First-principles data

FO2Pt (C2221)
functional: HSE03+SOC
remark: doubtful: it relaxed to a cell whose proportions differ from the given one's by over 8%
atomic volume: 17.6 Å³/atom

MoS4Sn (Cm)
functional: optB88-vdW
atomic volume: 20.7 Å³/atom

Co2Si2Zr (I4/mmm)
functional: MACE-MPA-0 (machine-learned potential)
atomic volume: 13.6 Å³/atom

CdMg4S6Zn (P2/m), pressure: 4 GPa
functional: r²SCAN
atomic volume: 17.1 Å³/atom

MgPb4S5 (R-3m)
functional: HSE06
atomic volume: 24.7 Å³/atom

CaCl6RbSb (P312)
functional: r²SCAN
atomic volume: 33.9 Å³/atom

F6SbTl (R-3m), C2/m starting geometry
functional: HSE06
atomic volume: 18.1 Å³/atom

Na4O5U (I4/m)
functional: PET-OMat-S (machine-learned potential)
atomic volume: 13.7 Å³/atom